intermetallic RhNi<sub>2</sub> (P-3m1, #164) by r2SCAN meta-GGA -> calculated band gap 0.00 eV
zirconium ruthenium phosphide (P-62m, #189), lattice fixed to that of TiRuP by DFT (PBEsol) -> calculated band gap 0.00 eV [lab value: unstrained ZrRuP (hexagonal ZrRuSi type (ordered Fe2P), P-62m): band gap = 0 eV (a metal, no gap)]
K<sub>4</sub>SbNbO<sub>6</sub> (P3, #143) by HSEsol -> calculated band gap 3.87 eV
intermetallic Ce<sub>4</sub>AuZnCu<sub>2</sub> (Pmmm, #47) by PW91 -> calculated band gap 0.00 eV
ordered GeS<sub>0.4</sub>Se<sub>0.6</sub> (R-3m, #166), lattice fixed to that of Sn<sub>5</sub>S<sub>2</sub>Se<sub>3</sub> by PW91 -> calculated band gap 0.49 eV
CdScInO<sub>4</sub> (cadmium scandium indium oxide) (R3m, #160), under uniaxial strain of +3% in the [0001] direction, other dimensions fixed by PBE0 -> calculated band gap 3.11 eV
lanthanum diiodide, 2D sheet by DFT-LDA -> calculated band gap 0.00 eV
intermetallic Mn<sub>3</sub>Co<sub>3</sub>Sn<sub>2</sub> (P-4m2, #115) by revTPSS -> calculated band gap 0.00 eV
CaHgF<sub>4</sub> (calcium mercury fluoride) (Cmmm, #65) by r2SCAN meta-GGA -> calculated band gap 3.08 eV
α-cristobalite silica (P4<sub>1</sub>2<sub>1</sub>2, #92) by RPBE -> calculated band gap 5.80 eV [lab value: SiO2 (phase not stated): band gap = 9.0 eV (300 K)]
ordered Mg<sub>0.75</sub>Cd<sub>0.125</sub>Zn<sub>0.125</sub>O (P2/m, #10), +1% biaxial strain parallel to (010) by vdW-DF-C09 -> calculated band gap 2.58 eV
intermetallic LaLi<sub>6</sub>Sc (R-3m, #166) by DFT (PBE) -> calculated band gap 0.00 eV